Simulation summary

We ran HSE06 hybrid DFT on Be1 Cd1 Se3 Zn1 [#44] (uniaxially strained by -3.6% along [010]) and found that its distance from Be to its farthest first-shell neighbor is 2.295 Å and its mean ε_trans is 0.953 %.